First-principles data

Ge(100)-(2×1):H with one H per dimer atom, PCl3 adsorbed, 1.28 nm² surface unit cell; r2SCAN+rVV10; shortest distance from the molecule's P to the surface's H: 2.54 Å